Computed values

[PET-OMat-S+D3(BJ) (machine-learned potential)] Hf2TiS3Se3, ultrathin sheet, biaxial strain ε∥ = +1%: strain energy = 1.943 meV per atom, mean normal membrane stress (tension positive) = 0.825 N/m
[DFT-LDA] 2H-SnS2 (P-3m1), -1.6% biaxial strain in the (0001) plane: strain energy = 5.568 meV per atom, mean biaxial stress (tension positive) = -2.622 GPa
[PET-OMat-S (machine-learned potential)] WMoO6 (Pmm2), -1% biaxial strain in the (010) plane: strain energy = 3.698 meV per atom, mean biaxial stress (tension positive) = -4.256 GPa
[PET-OMAD-S (machine-learned potential)] RuCu3 (P4/mmm), +3% shear strain between [110] and [001]: strain energy = 3.166 meV per atom, shearing stress = 2.824 GPa